Calculated properties

Task: estimate the optB88-vdW result for a neutral Hf vacancy in HfZrAs2S2 (C2) (30-atom cell, from the pure elements) (remark: doubtful: it includes the strain energy of another functional's geometry).
Answer: defect formation enthalpy ΔH_f 5.70 eV

Task: estimate the PET-MAD-S 1.6 (machine-learned potential) result for a neutral missing aluminum atom in rhombohedral Sc4PdZnAl2 (R-3m, No. 166) (32-atom cell, from the pure elements).
Answer: defect formation enthalpy ΔH_f 1.55 eV

Task: estimate the PBEsol result for a nickel substitutional on platinum (next to 2 Ag and 10 Pt) in hexagonal Pt13Ag3 (P-6m2, No. 187) (1 in 26) (remark: doubtful).
Answer: total spin magnetic moment of the cell 1.084 μ_B

Q: What does MS-PBEl give for the (100) surface of Ag2CdSiTe4 (I-42m) (15.7 Å film) (remark: doubtful: it includes the strain energy of another functional's geometry)?
A: The surface energy γ is 0.35 J/m².

Task: estimate the HSEsol result for the (100) surface of triclinic vanadium(IV) oxide (VO2) (P-1, No. 2) (9.2 Å film).
Answer: largest on-site spin moment 1.441 μ_B

Task: estimate the PBEsol result for the orthorhombic Rb2CoO3(001) surface (Cmce, No. 64) (13.0 Å film) (remark: not the ground state).
Answer: CBM depth below vacuum 2.95 eV

Q: What does r²SCAN+rVV10 give for the (100) surface of Ta2RuSi2 (C2/m) (8.6 Å film)?
A: The surface energy γ is 2.68 J/m².

Q: What does PBEsol give for a neutral Mg-on-Y antisite (14-fold site) in Mg2Y3Ag (P4/mmm) (24-atom cell)?
A: The density of electronic states g(E) within roughly 0.4 eV on either side of the Fermi level is 0.912 states/eV per atom.